Computed values

Within r2SCAN ΔSCF on r2SCAN+rVV10 geometries, a surface Hf atom (bonded to 5 O, and to O of the adsorbate; 0.9 Å below the adsorbate-free surface's top heavy atom) beside intact adsorbed hexafluoroacetylacetone (enol) on pristine monoclinic HfO2(001) (0.95 nm⁻² coverage) (remark: its lab check passed, but had no case like this; the surface is metastable, as it has a lower form; at best metastable, as a reacted form is lower; a bond of the surface opens; less sure for a transition metal in a compound) is found to have a Hf 4f7/2 relative binding energy (substrate line set to zero) of 0.14 eV, a Hf 4f7/2 core-level shift excluding final-state screening, relative to the same line of the substrate of 0.02 eV and a relaxation contribution to the Hf 4f7/2 chemical shift with respect to the substrate peak of 0.12 eV.